- unsupported (101) nanosheet comprising 6 cationic layers of t-HfO₂ (P42/nmc), indexed on a 3.6 × 3.6 × 5.2 Å cell, bare, doped with 1 Si for Hf per 45 Å² cell, dopants in the middle layers: LDA on r2SCAN+rVV10 geometries (remark: not checked against measurements) Si dopant formation energy with α-cristobalite as the source and m-HfO₂ as the sink 0.659 eV per Si, magnitude of the doping-induced change in the vacuum-level step 0.10 eV